At the transition-state theory on r2SCAN+rVV10 level, the reaction Ta-O + H2O → Ta-OH + H-O of one molecule with one Ta-O bond in non-crystalline Ta2O5 (site selected for a low-lying product state, Ta–O distance 1.92 Å, first shell of 6 O for the attacked Ta and 2 Ta for the leaving O, Ta–O–Ta = 143°) (remark: not checked against measurements; a learned potential made the glass; other bonds change too; may be several orders of magnitude too high; the search is unsure in glasses with a metal; the attacked bond doesn't fully break; no tunnelling or back reaction) shows a base-10 logarithm of the per-bond reaction rate in s⁻¹ under equilibrium with the gas phase (p = 1 bar, T = 25 °C) of -6.4. According to transition-state theory on r2SCAN+rVV10, the reaction Si-O + NH3 → Si-NH2 + H-O of one molecule with one Si-O bond in non-crystalline Al2SiO5 (for cleavage of one 1.6 Å bond chosen for its low final-state energy, with attack on Si bound to 4 O and the leaving O bridging 1 Si and 1 Al at 156°) (remark: not checked against measurements; a learned potential made the glass; other bonds change too; may be several orders of magnitude too high; the search is unsure in glasses with a metal; the highest of 3 saddles; rough, as the saddle's unstable mode wasn't resolved; a higher saddle may lie on the way; no tunnelling or back reaction) has a base-10 logarithm of the per-bond reaction rate in s⁻¹ under equilibrium with the gas phase (p = 1 bar, T = 25 °C) of -26.5.